DFT results

According to r2SCAN+rVV10, a freestanding sheet of Ni3GeTe2 (parallel-stacked bilayer, Te on top of Ge) has a calculated band gap Eg of 0.00 eV.
According to PBEsol+D3, a sheet of SnHgSe2 (two layers, parallel, Se over a hollow) has a calculated band gap Eg of 0.00 eV.
At the HSE06 level, tetragonal BeHgSiGeAs4 (space group #82) (3/3 SL) shows a calculated band gap Eg of 1.17 eV.
According to PBEsol, monoclinic ordered YSi0.5Ge0.5 (space group #12) (4/4 SL) has a calculated band gap Eg of 0.00 eV.
At the r2SCAN-L level, tetragonal TaNi3Al2 (space group #123) shows a calculated band gap Eg of 0.00 eV.
According to r2SCAN, Co2Al2Ge (space group P-3m1) has a calculated band gap Eg of 0.00 eV.
At the r2SCAN level, orthorhombic CrWB8 (space group #31) (2/2 SL) shows a calculated band gap Eg of 0.00 eV.
According to MGGAC, trigonal FeNi2 (space group #164) has a calculated band gap Eg of 0.00 eV.